Calculated properties

Calculations on Pb₃Zn₂S₂Te₃ (Imm2) with PBEsol+SOC yield a volume per atom of 32.7 Å³/atom.
Calculations on Y₂FeC (Immm) with SOGGA yield a net magnetic moment μ of 0.20 Bohr magnetons per atom.